| Crystal | Space group | System | Method | Remark | Result |
|---|---|---|---|---|---|
| intermetallic Cu₃Ni₃Sn₂ | #187 | periodic 1/1 multilayer | r²SCAN | - | computed band gap 0.00 eV |
| SrMg2P2 | I4/mmm | - | r²SCAN | - | mean atomic volume 22.6 Å³ per atom |
| Cu₂SiGeAs₂Te₂ | #160 | periodic 1/1 multilayer | GGA-PBEsol | - | formation enthalpy 0.01 eV per atom |
| Sc6In2CN | P4/mmm | 1 + 1 superlattice | vdW-DF-cx | - | near-Fermi-level density of states (DOS, window half-width ≈ 0.4 eV) 0.379 states/eV per atom |
| intermetallic Ti₃V₃MoFe | #146 | periodic 1/1 multilayer | HSE06 | - | formation enthalpy 0.20 eV per atom |
| magnesium aluminum gallium selenide (MgAlGaSe₄) | #16 | periodic 1/1 multilayer | SCAN | - | CBM effective mass 0.22 m0 |
| mercury cadmium selenide (HgCdSe₂) | #122 | - | rSCAN | - | formation enthalpy -0.49 eV per atom |
| MnWO4 | P2/c | - | PBEsol+U | not the ground state | total magnetic moment per atom 0.83 μ_B/atom |
| ZrCo₂SiGe | #65 | periodic 1/1 multilayer | GGA-PBEsol | - | formation enthalpy -0.72 eV per atom |
| intermetallic LiCu₂Pd₂In | #115 | periodic 2/2 multilayer | GGA-PBEsol | - | mean atomic volume 15.3 Å³ per atom |
| aluminum gallium telluride (AlGaTe₂) | #123 | periodic 1/1 multilayer | LDA | doubtful: it includes the strain energy of another functional's geometry | formation enthalpy -0.25 eV per atom |
| D022 niobium trialuminide | #139 | - | MS0 | - | mean atomic volume 15.8 Å³ per atom |